First-principles data

PBE0-D3(BJ) run on gas-phase reaction BCl2(acac) → BCl(acac) + Cl, acac: acetylacetonato finished: d(B-Cl) to the leaving ligand in the reactant = 1.838 Å, summed Wiberg-Mayer bond order to the departing ligand = 0.96, inverse compliance constant of the breaking bond = 220 N/m, q_Bader(leaving ligand) in the reactant = -0.71 e, ΔE_elec for dissociation into unrelaxed fragments = 501 kJ/mol
PBE0-D3(BJ) run on the gas-phase reaction BCl(NMe2)2 → B(NMe2)2 + Cl finished: d(B-Cl) to the leaving ligand in the reactant = 1.804 Å, summed Wiberg-Mayer bond order to the departing ligand = 1.03, inverse compliance constant of the breaking bond = 273 N/m, q_Bader(leaving ligand) in the reactant = -0.74 e, ΔE_elec for dissociation into unrelaxed fragments = 513 kJ/mol
PBE0-D3(BJ) run on the gas-phase reaction BCl3 → BCl2 + Cl finished: d(B-Cl) to the leaving ligand in the reactant = 1.737 Å, summed Wiberg-Mayer bond order to the departing ligand = 1.21, inverse compliance constant of the breaking bond = 364 N/m, q_Bader(leaving ligand) in the reactant = -0.69 e, ΔE_elec for dissociation into unrelaxed fragments = 499 kJ/mol
PBE0-D3(BJ) run on gas-phase reaction BCl(OH)2 → B(OH)2 + Cl finished: d(B-Cl) to the leaving ligand in the reactant = 1.788 Å, summed Wiberg-Mayer bond order to the departing ligand = 1.07, inverse compliance constant of the breaking bond = 301 N/m, q_Bader(leaving ligand) in the reactant = -0.74 e, ΔE_elec for dissociation into unrelaxed fragments = 511 kJ/mol
PBE0-D3(BJ) run on gas-phase reaction BCl2(OSiH3) → BCl(OSiH3) + Cl finished: d(B-Cl) to the leaving ligand in the reactant = 1.765 Å, summed Wiberg-Mayer bond order to the departing ligand = 1.13, inverse compliance constant of the breaking bond = 321 N/m, q_Bader(leaving ligand) in the reactant = -0.71 e, ΔE_elec for dissociation into unrelaxed fragments = 504 kJ/mol